{"formula": "triclinic WSe6ICl6", "sg": "P-1", "case": "V_Se[0] center (site 2 of 3), 28-atom simulation cell", "xc": "LDA", "density of states within about 0.4 eV of the Fermi energy [states/eV per atom]": 0.580}
{"formula": "AlAsSiS", "case": "In substituting for Al in a sheet, 1 in 12", "xc": "LDA", "remark": "doubtful", "ionization energy [eV]": 5.86}